amorphous In-Ga-Zn oxide (In:Ga:Zn = 1:3:6), Ga atom (neighbours O at 1.84, 1.85 and 1.86 Å; nearest metal Zn at 2.62 Å; 3.08 Å from the defect) with the most spin in its sphere at an O vacancy holding one H (charge 0; as H on metal; the missing O was bonded to 2 Ga and 2 Zn; nearest metals Zn at 1.8 Å, Zn at 2.2 Å, Ga at 2.7 Å, Ga at 3.1 Å and Ga at 3.4 Å)
functional: LAK on r2SCAN geometries
remark: a learned potential made the glass; this form is never the stable one in HSE06
net s spin on the atom (in its PAW sphere): 0.118 electrons
net p spin on the atom (in its PAW sphere): 0.105 electrons
net d spin on the atom (in its PAW sphere): 0.009 electrons